Calculated properties

[rev-vdW-DF2] adsorbed AlH(CH3)Cl on Al/Ni-terminated NiAl(110): shortest bond from adsorbate Al to surface Ni = 2.46 Å, shortest bond from adsorbate Al to surface Al = 2.85 Å, shortest bond from adsorbate Cl to surface Al = 2.49 Å, shortest bond from adsorbate H to surface Ni = 1.56 Å, Al-C bond length within the adsorbate = 1.96 Å, C-H bond length within the adsorbate = 1.10 Å
[rev-vdW-DF2] Al(acac)(CH3) adsorbed on Ni(111), acac: acetylacetonate: shortest bond from adsorbate Al to surface Ni = 2.44 Å, shortest bond from adsorbate C to surface Ni = 2.04 Å, shortest bond from adsorbate O to surface Ni = 2.10 Å, Al-C bond length within the adsorbate = 1.96 Å, longest C-C bond length within the adsorbate = 1.51 Å, longest Al-O bond length within the adsorbate = 1.85 Å